Within DFT (LDA), ordered Mo<sub>1.5</sub>W<sub>0.5</sub>N [#25] (ε = +2% along [001], all other strain components zero) is found to have a density of states within about 0.2 eV of the Fermi level of 0.391 states/eV per atom. Within DFT (r2SCAN), YIn<sub>2</sub>Al [#123] (remark: doubtful) is found to have a density of states within about 0.2 eV of the Fermi level of 0.435 states/eV per atom and a mean Fermi velocity of 6.559 10⁵ m/s. Cu<sub>4</sub>P [#87] was studied in hybrid DFT (HSE06), where its density of states within about 0.2 eV of the Fermi level equals 0.221 states/eV per atom. trigonal Ti<sub>2</sub>C [#166] was studied in DFT (PBEsol), where its density of states within about 0.2 eV of the Fermi level equals 0.633 states/eV per atom, its mean Fermi velocity equals 2.962 10⁵ m/s, its shear modulus (Hill average) equals 80.88 GPa, its Young's modulus (Hill average) equals 204.4 GPa, its elastic constant C11 equals 326.0 GPa and its elastic constant C12 equals 80.99 GPa. V<sub>3</sub>Te<sub>2</sub> [#139] was studied in rVV10, where its density of states within about 0.2 eV of the Fermi level equals 0.788 states/eV per atom, its shear modulus (Hill average) equals 26.11 GPa, its Young's modulus (Hill average) equals 68.23 GPa, its elastic constant C11 equals 156.7 GPa, its elastic constant C12 equals 67.99 GPa and its elastic constant C13 equals 19.03 GPa. Within rev-vdW-DF2, TiNbAl [#194] (+3.6% shear deformation between [11-20] and [1-100]) is found to have a density of states within about 0.2 eV of the Fermi level of 0.489 states/eV per atom, an energy relative to the unstrained cell of 4.960 meV/atom and a shear stress of 2.643 GPa. Within hybrid DFT (HSE06), GaAl<sub>4</sub>N<sub>2</sub>Sb<sub>3</sub> [#119] (remark: doubtful: it relaxed to a cell whose proportions differ from the given one's by over 8%) is found to have a density of states within about 0.2 eV of the Fermi level of 0.203 states/eV per atom. Ag<sub>2</sub>InSnSb<sub>2</sub> [#160] was studied in AM05, where its density of states within about 0.2 eV of the Fermi level equals 0.410 states/eV per atom. Within DFT (LDA), Ta<sub>5</sub>Mo [#12] (in the V<sub>5</sub>Mo lattice) is found to have a density of states within about 0.2 eV of the Fermi level of 0.831 states/eV per atom. V<sub>2</sub>WTa<sub>2</sub> [#166] (in the V<sub>2</sub>WMo<sub>2</sub> lattice) was studied in DFT (PBEsol), where its density of states within about 0.2 eV of the Fermi level equals 1.147 states/eV per atom, its Drude plasma energy (mean over directions) equals 7.287 eV, its Drude plasma energy (in the basal plane) equals 7.150 eV, its Drude plasma energy (along c) equals 7.555 eV, its resistivity times mean free path, ρλ (mean over directions) equals 5.003 10⁻¹⁶ Ω m² and its resistivity times mean free path, ρλ (in the basal plane) equals 5.039 10⁻¹⁶ Ω m². Ag<sub>2</sub>CuGeS<sub>4</sub> [#82] was studied in DFT (PBEsol), where its density of states within about 0.2 eV of the Fermi level equals 0.672 states/eV per atom, its shear modulus (Hill average) equals 18.73 GPa, its Young's modulus (Hill average) equals 51.92 GPa, its elastic constant C11 equals 92.24 GPa, its elastic constant C12 equals 73.84 GPa and its elastic constant C13 equals 66.99 GPa. SnPt<sub>2</sub>Se<sub>6</sub> [#164] (biaxially strained by +0.5% in the (0001) plane) was studied in rVV10, where its density of states within about 0.2 eV of the Fermi level equals 0.191 states/eV per atom, its energy relative to the unstrained cell equals 0.508 meV/atom and its mean in-plane stress, positive in tension equals 0.652 GPa. SrNiSn2Si [I4mm] was studied in DFT (PBEsol), where its density of states within about 0.2 eV of the Fermi level equals 0.308 states/eV per atom, its shear modulus (Hill average) equals 39.20 GPa, its Young's modulus (Hill average) equals 100.1 GPa, its elastic constant C11 equals 119.2 GPa, its elastic constant C12 equals 51.70 GPa and its elastic constant C13 equals 52.19 GPa. Within rMS-RPBEl, W2Rh2CuAl3 [P4mm] is found to have a density of states within about 0.2 eV of the Fermi level of 0.511 states/eV per atom. Within TM, ZrNbTa<sub>2</sub>Ge<sub>2</sub> [#99] is found to have a density of states within about 0.2 eV of the Fermi level of 0.439 states/eV per atom. Within DFT (PBEsol), PtNi<sub>3</sub> [#166] (+3% shear deformation between [1-100] and [0001]) is found to have a density of states within about 0.2 eV of the Fermi level of 1.591 states/eV per atom, a mean Fermi velocity of 2.681 10⁵ m/s, a spin polarisation near the Fermi level of -76.64 %, a largest spin moment on one atom of 0.738 μB, an energy relative to the unstrained cell of 3.343 meV/atom and a shear stress of 3.027 GPa. Au<sub>2</sub>In [#140] was studied in SCAN, where its density of states within about 0.2 eV of the Fermi level equals 0.274 states/eV per atom. Within optB88-vdW, Cu<sub>4</sub>Si [#87] (+2.25% [001] uniaxial strain) is found to have a density of states within about 0.2 eV of the Fermi level of 0.276 states/eV per atom, an energy relative to the unstrained cell of 1.867 meV/atom and a uniaxial stress, positive in tension of 2.368 GPa. Within WC, ZrNi<sub>2</sub>Si<sub>2</sub> [#139] (biaxially strained by +2.4% in the (001) plane) is found to have a density of states within about 0.2 eV of the Fermi level of 0.530 states/eV per atom. Within DFT (r2SCAN), Cu2ZnSnSe3Te [Cm] (+2.4% biaxial strain in the (001) plane) is found to have a density of states within about 0.2 eV of the Fermi level of 0.051 states/eV per atom, an energy relative to the unstrained cell of 5.885 meV/atom and a mean in-plane stress, positive in tension of 1.567 GPa. ZnNiP [#139] (in the MgNiP lattice) was studied in DFT (PBEsol), where its density of states within about 0.2 eV of the Fermi level equals 0.394 states/eV per atom, its Drude plasma energy (mean over directions) equals 4.245 eV, its Drude plasma energy (in the basal plane) equals 4.474 eV, its Drude plasma energy (along c) equals 3.746 eV, its resistivity times mean free path, ρλ (mean over directions) equals 15.72 10⁻¹⁶ Ω m² and its resistivity times mean free path, ρλ (in the basal plane) equals 14.28 10⁻¹⁶ Ω m². Within r2SCAN+SOC, TaPt5 [Cmmm] is found to have a density of states within about 0.2 eV of the Fermi level of 0.687 states/eV per atom. HfAlC2 [P4/mmm] was studied in revTPSS, where its density of states within about 0.2 eV of the Fermi level equals 0.594 states/eV per atom and its mean Fermi velocity equals 4.424 10⁵ m/s. ZrAgCu [P-6m2] was studied in MS-PBEl, where its density of states within about 0.2 eV of the Fermi level equals 0.651 states/eV per atom and its mean Fermi velocity equals 4.578 10⁵ m/s.